Simulation summary

Within GGA-PBEsol, cubic Y₂MnS₄ in Fd3̄m is found to have a largest spin moment on one atom of 4.220 μB.
Within HSE03, a 2D sheet of trigonal Pb₂GeBr₆ in P3̄1m (4 layers) is found to have a theoretical band gap of 2.8 eV.
the orthorhombic UFeSi(010) surface in Pnma (7.7 Å film) was studied in DFT-LDA, where its density of states within about 0.2 eV of the Fermi level equals 1.651 states/eV per atom.
Within MACE-MPA-0 (machine-learned potential), Ba2PbPdO4 in I4/mmm is found to have an elastic constant C44 of 21.34 GPa, a highest zone-centre vibration of the computed cell of 476.6 cm⁻¹, a Poisson's ratio (Hill average) of 0.313, a longitudinal speed of sound in a polycrystal of 4.017 km/s, a transverse speed of sound in a polycrystal of 2.097 km/s and an elastic Debye temperature of 265.6 K.
Within GAM, tetragonal BaCaTa₂O₆ in P4/mmm is found to have a density of states within about 0.4 eV of the Fermi level of 0.270 states/eV per atom.
Within r²SCAN, Al2B2PSbAs2 in P1 is found to have a mean distance from Sb to its 4 nearest neighbours of 2.442 Å.
orthorhombic Ti₂TaAlIr₄Co₈ in Fmm2 was studied in GAM (remark: doubtful: it includes the strain energy of another functional's geometry), where its formation energy equals -0.2 eV per atom.
NbVO4 in Cmcm was studied in PBEsol+SOC, where its theoretical band gap equals 0.0 eV.
Within GGA-PBEsol, a slab cut parallel to the (001) plane of Mn₄GeS₈ (about 14 Å thick (on the ordered crystal's own axes), with Se for the outermost S) is found to have a mean distance to the nearest neighbour of 2.232 Å, a height between the outermost atoms of 12.38 Å and a distance from a replaced site to the nearest atom of the rest of the film of 2.295 Å.
Within HSE, tetragonal HfCu₄Zn₄ in I4/mmm is found to have a theoretical band gap of 0.0 eV.
Within MS-PBEl, monoclinic PtPdV₆Ge₄ in Pm (remark: doubtful: it includes the strain energy of another functional's geometry) is found to have a formation energy of -0.4 eV per atom.
The (100) surface of WRh2Co in Ama2 (8.5 Å film) was studied in HSE, where its density of states within about 0.2 eV of the Fermi level equals 0.346 states/eV per atom, its spin polarisation near the Fermi level equals -20.71 % and its largest spin moment on one atom equals 2.012 μB.
Within BLYP, orthorhombic Pb₅STe₂Se₂ in Imm2 is found to have a formation energy of -0.6 eV per atom.
Na6AsBi in P-6m2 was studied in PET-MAD-S 1.6 (machine-learned potential) (remark: without LO-TO splitting), where its highest zone-center phonon equals 211 cm⁻¹.
Within optB86b-vdW, the tetragonal MoRh₄(110) surface in I4/m (4.3 Å film) (remark: doubtful: it includes the strain energy of another functional's geometry) is found to have a surface energy of 3.1 J/m².
The (100) surface of YFe2Ge2 in I4/mmm (3.9 Å film) was studied in PBEsol+DMFT, where its largest lasting moment of a d shell in the paramagnet equals 1.196 μB, its largest instantaneous moment of a d shell equals 2.052 μB and its mass enhancement of the quasiparticles equals 2.789.
Within rVV10, trigonal Ta₅CdS₁₂ in P31m (middle pair) is found to have a density of states within about 0.4 eV of the Fermi level of 0.364 states/eV per atom.
Within WC, a La-for-Sr substitution in orthorhombic SrCuO₂ (1 in 8) is found to have a density of states within about 0.4 eV of the Fermi level of 0.219 states/eV per atom.
Within SevenNet-0 (machine-learned potential), KCd2F5 in Immm is found to have a bulk modulus of 53 GPa.
Within GGA-PBEsol, Hf3Zr3In8 in Amm2 is found to have a formation energy of -0.2 eV per atom.
A Ni-for-Cu substitution in L12 Cu₃Zn (1 in 24) was studied in GGA-PBEsol, where its substitution energy equals -0.2 eV.
Within vdW-DF3-opt2, tetragonal SnCd₂HgS₄ in I4̄ (remark: doubtful: it includes the strain energy of another functional's geometry) is found to have an energy of mixing from SnHg3S4 and SnCd3S4 in the I-42m structure of 1.760 meV/atom.
Within HSE, a neutral Pt vacancy (next to 2 Mo and 10 Pt) in MoPt5 in P-62m (36-atom cell) is found to have a density of states within about 0.4 eV of the Fermi level of 0.730 states/eV per atom.
orthorhombic Ta₂W in Cmcm was studied in HISS, where its theoretical band gap equals 0.0 eV.